| Crystal | System | Functional | Remark | net growth per cycle of rhodium at a deposition temperature of 300 °C [atoms/nm²] |
|---|---|---|---|---|
| two-step thermal ALD of Rh on Rh(211), with a [RhCl(CO)$_2$]2 dose followed by a Si$_2$H$_6$ dose | doses: 10 Pa for 2 s then 100 Pa for 10 s, with 5 s purges | a mean-field microkinetic model on RPBE//rev-vdW-DF2 (worse than guessing on published processes) | this model missed its lab check; every site acts as a step edge in the model; the model has no sink for the precursor's carbon, so any that stays limits growth; some by-products' volatility is assumed; saturation is unsure, as dense layers rebuild the surface; unlimited, CVD-like growth from an endless supply of gas | 1100 |